Calculated properties

In4PbI6 in Pbam / MACE-MPA-0 (machine-learned potential) / average volume per atom: 41.6 Å³ per atom
trigonal Ga2AlSb3 in P3m1, no. 156, P3m1 order with 17% unlike pairs / PET-OMAD-S (machine-learned potential) / average volume per atom: 28.7 Å³ per atom
trigonal Zn2SSe in P3m1, no. 156 / Stillinger-Weber (force field) / average volume per atom: 21.4 Å³ per atom
rhombohedral BiAlO3 in R3m, no. 160, -2.4% biaxial strain in the (0001) plane / LDA / average volume per atom: 10.2 Å³ per atom
monoclinic TaNb7C4N4 in C2, no. 5 / PBEsol / average volume per atom: 10.9 Å³ per atom
trigonal AsGa3N4 in P3m1, no. 156 / rSCAN / average volume per atom: 12.5 Å³ per atom
WMoN2 in P-3m1 / PBE / average volume per atom: 10.1 Å³ per atom
orthorhombic TaW in Cmmm, no. 65, -2.25% uniaxial strain along [001] / EAM (force field) / average volume per atom: 16.6 Å³ per atom